First-principles data

In₂Ti₄CO (P3̄m1, No. 164)
functional: r2SCAN meta-GGA
formation energy per atom: -1.1 eV atom⁻¹

(011̄5)-oriented ZrHf₂C₂ surface (R3̄m, No. 166)
functional: r2SCAN meta-GGA
work function Φ: 3.7 eV

ZrGe₂O₆ (P4₂/mnm, No. 136)
functional: r2SCAN meta-GGA
optical dielectric constant calculated with r2SCAN: 4.34

rocksalt PbSe
functional: rev-vdW-DF2
formation energy per atom: -0.6 eV atom⁻¹
expt.: formation enthalpy = -102.9 kJ/mol (298 K)

AgHg2AlTe4 (I-42m), temperature: 300
functional: Boltzmann equation in PET-MAD, on a structure that the potential relaxed and DFT didn't
directionally averaged lattice contribution to the thermal conductivity at room temperature (MLFF + BTE): 0.849 W m-1 K-1
mean phonon thermal conductivity κph at room temperature for isotopically pure material (Boltzmann transport, machine-learned force field): 0.85 W m-1 K-1
mode-averaged relative phonon linewidth ⟨Γ/ω⟩ (MLFF + BTE, 300 K): 6.85 %
off-diagonal fraction κOD/κL at room temperature (phonon Boltzmann transport, MLFF): 9.59 %
four-phonon scattering rate normalized to the total rate for heat-carrying phonons at room temperature (BTE with MLP force constants): 38.7 %
MFP below which phonons contribute 50% of κ_lat at room temperature (ML potential, BTE): 104.6 nm

(110)-oriented CuBC₄N₄ surface (P4̄3m, No. 215)
functional: r²SCAN+rVV10
valence band maximum below the vacuum level: 7.3 eV

Ru₄Mg₄Y₅ (I4/mmm, No. 139), spin-orbit: if heavy
functional: r2SCAN meta-GGA
ρph(300 K) along the best-conducting direction (r2SCAN, SOC-corrected where applicable): 8.96 μΩ·cm
ρ_max/ρ_min over directions (r2SCAN, SOC-corrected where applicable): 1.61
Ziman resistivity ρe-ph at T = 77 K (r²SCAN plus SOC correction, if any): 1.71 μΩ·cm
relative temperature coefficient of the electron-phonon resistivity, d(ln ρ)/dT, at room temperature: 0.358 % per K
Drude relaxation time at room temperature (r2SCAN, with any spin-orbit correction): 19.0 fs
plasma frequency (r2SCAN, with any SOC correction): 5.01 eV

Pd5Ag4 (I4/mmm), (301) surface
functional: r2SCAN meta-GGA
surface energy per unit area: 1.3 J/m²

Sc3AgO (Imma)
functional: r2SCAN meta-GGA
formation energy per atom: -1.5 eV atom⁻¹

Cs₃TaO₈ (I4̄2m, No. 121)
functional: crystal optics for second-harmonic generation (r²SCAN's bands, shifted to HSE06's gap)
shortest phase-matching SHG output wavelength: 616 nm
Δn at 1064 nm: 0.012

Ga₃SiCN₃ (P3m1, No. 156)
functional: r2SCAN meta-GGA
ρ: 5.45 g cm⁻³
decomposition energy (negative if stable): 82 meV per atom
cohesive energy: 4.94 eV atom⁻¹

CaLaAl3O7 (P21)
functional: HSE06 hybrid DFT
calculated VBM–CBM gap: 6.0 eV

Mn3Fe20B6 (Fm-3m), (100) surface
functional: r2SCAN meta-GGA
work function Φ: 4.1 eV

YScO2(O2) (Cm)
functional: r2SCAN meta-GGA
calculated Kane energy at the minimum direct band gap: 0.13 eV

Li2Pr2Cu15 (R-3m)
functional: r2SCAN meta-GGA
remark: 4f moments left out
magnetization M: 0.0 Bohr magnetons per atom

SrRuO3 (Pnma), (111) surface
functional: r2SCAN meta-GGA
surface energy per unit area: 1.4 J/m²